DFT results

We ran HISS on a Zn vacancy with added H near the interface of amorphous Al2O3 on ZnO(11-20) (2.3 Å deep in ZnO, measured from interface 1) (remark: one site in one model; shallow levels aren't counted; the defect moves or rebonds away from this site) and found that its stable defect charge at EF − EV = 0, with EV that of ZnO is 3 e and its favored charge state under n-type-limit conditions, EF = EC of ZnO is -1 e.